Calculated properties

ZrO2 (Pca21), As on O's site, on the 4a site with 3 Zr + 1 O neighbours at a mean 2.23 Å by HSE06 (remark: a further charge may be stable; not checked against measurements) → most positive stable charge state 5 e, minimum stable charge state -1 e